When an As_Te center in Ag1 Cu2 Sb1 Te4 [I-42m] (1 in every 20 substituted) is calculated with HSE, the electronic DOS in a window of about ±0.4 eV centered on the Fermi energy is 0.226 states/eV per atom.
We ran HSEsol on Ba1 Ge1 Ni2 [R-3m] and found that its electronic DOS in a window of about ±0.4 eV centered on the Fermi energy is 0.514 states/eV per atom.
We ran GGA-PBEsol on a neutral V_Sr center in Ag1 O6 Sr2 W1 [C2/m] (simulation box of 30 atoms) and found that its electronic DOS in a window of about ±0.4 eV centered on the Fermi energy is 0.169 states/eV per atom.
We ran GGA-PBEsol on a Mg_Ti center (site 2 of 3) in Cu3 Ti5 [P4/mmm] (1 in every 20 substituted) and found that its electronic DOS in a window of about ±0.4 eV centered on the Fermi energy is 0.996 states/eV per atom.
We ran OFR2 on Cd substituting for Ga in Pt4GaSn [P4/mmm] (1 in 4) and found that its electronic DOS in a window of about ±0.4 eV centered on the Fermi energy is 0.370 states/eV per atom.
We ran HSE on a neutral Pd_As center in As2 Ba1 La1 Pd2 [P-3m1] (simulation box of 24 atoms) and found that its electronic DOS in a window of about ±0.4 eV centered on the Fermi energy is 0.305 states/eV per atom.
When a neutral V_Se center (site 4 of 5) in Nb1 S3 Se5 W3 [Pm] (simulation box of 24 atoms) is calculated with GFN1-xTB (tight binding) (remark: doubtful: the average over energy may be far from the value at the Fermi level itself, and can even change the other way), the electronic DOS in a window of about ±0.4 eV centered on the Fermi energy is 0.189 states/eV per atom.
When a neutral Ga_Sc center in Ga1 Ni4 Sc1 [Cmmm] (simulation box of 36 atoms) is calculated with HISS, the electronic DOS in a window of about ±0.4 eV centered on the Fermi energy is 0.373 states/eV per atom.